DFT results

1. rocksalt cadmium monoxide, neutral Va_Cd, 32-atom simulation cell, Cd-rich chemical potentials: MACE-MPA-0 (machine-learned potential) E_form 3.0 eV